Formula	Symmetry	Functional	Result
LiNiSbO4	Imma, No. 74	r2SCAN+rVV10	calculated E_g (direct) 1.64 eV
Li2CaSiO4	I-42m, No. 121	AFQMC on cohesion (with the RPA's size correction)	AFQMC atomization energy per atom 5.56 eV atom⁻¹; relative correlation contribution to the cohesive energy 30 %
MgPd	P4/mmm	r2SCAN	magnetic moment 0.00 μ_B/atom
Ag2CdSiSe3S	Cm, No. 8	r2SCAN	volume per atom 24.8 A^3/atom